At the PBE level, a neutral vacancy on the Hf sublattice (6-fold site) in tetragonal Hf3Ge2 [P4/mbm] (30-atom supercell) shows a N(E) within ~0.4 eV of EF of 0.609 states/eV per atom.

According to LDA, a nanosheet of Janus PtSSe [P3m1] (1-layer slab) (remark: doubtful: it includes the strain energy of another functional's geometry) has a formation energy per atom of -0.32 eV/atom.

At the PBEsol level, a neutral vacancy on the Co sublattice in cubic NbCo2 [Fd-3m] (24-atom supercell) shows an average outward relaxation of the first-neighbor shell around the defect of -0.055 Å and a maximum host-atom displacement of 0.058 Å.

According to PBE+D3, a Sn substitutional on As (site 3 of 4) in rhombohedral GaIn3As4 [R3m] (1 out of 16) (remark: doubtful) has a net μ_spin per cell of 0.000 μ_B and a largest local magnetic moment (spin contribution) of 0.000 μ_B.

According to PBEsol, the (010) surface of TaNbP2 [Pc] (9.4 Å film) has an average nearest-neighbor distance of 2.462 Å, an extent of the slab's atomic coordinates along the surface normal of 8.405 Å and a smallest interatomic separation of 2.363 Å.

According to PBEsol, rhombohedral GaAlO3(10-11) [R-3] (thickness t = 12.1 Å) has an ionization potential (IP) of 7.09 eV.

At the PBE level, trigonal Pb3SeTe2(10-10) [P-3m1] (thickness t = 15.8 Å) shows an ionization potential (IP) of 4.58 eV.

At the TPSS level, trigonal AlBN2(11-20) [P3m1] (thickness t = 4.3 Å) shows an ionization potential (IP) of 4.92 eV.

At the HSE06 level, rhombohedral Al5P4As(11-20) [R3m] (thickness t = 7.8 Å) shows an ionization potential (IP) of 6.13 eV.

According to SevenNet-l3i5 (machine-learned potential), lanarkite (Pb2SO5) has a formation energy per atom of -1.40 eV/atom. Experiment gives it a formation enthalpy of -280 kcal/mol (298 K).

At the LDA level, orthorhombic MgCdZnS3 [C2221] shows a formation energy per atom of -1.00 eV/atom.

At the PBE level, the (001) face of open-framework Si (Si24) (6.4 Å slab, dangling bonds saturated with H) shows a distance between the slab's top and bottom atomic planes, not counting H of 3.950 Å and a minimum interatomic distance excluding H atoms of 2.344 Å.